Computed values

formula; space group; theory; result
Sn3SiGe2O12; P2; PBE; "mean distance from Si to its 4 nearest neighbours 1.646 Å; mean distance from Ge to its 4 nearest neighbours 1.769 Å"
CdSnSiGeO7; P1, no. 1; r²SCAN; mean distance from Si to its 4 nearest neighbours 1.634 Å